HISS run on monoclinic HfO2 [P21/c], N on O's site, on the O site with 3 Hf neighbours at a mean 2.08 Å, net spin 1 μB at charge +4 and 0 μB at charge +3, in a metastable form at charge +3 (remark: it has rearranged away from the named sites; one charge is never the lowest (negative U); such values missed their lab check) finished: vertical PL energy, conduction band electron captured by the defect at q = +4 = 2.46 eV, vertical absorption energy for exciting an electron from the defect at charge +3 to the conduction band = 6.28 eV
HSE06 run on alpha-alumina [R-3c, #167], interstitial C atom, total magnetic moment 1 μB for q = +3 and 0 μB for q = +2 (remark: the same atoms are lower as another defect; such energies were too low in their lab check) finished: vertical PL energy, conduction band electron captured by the defect at q = +3 = 3.00 eV, vertical absorption energy for exciting an electron from the defect at charge +2 to the conduction band = 8.08 eV, vertical photoionisation energy for hole release from charge state +3 = 5.12 eV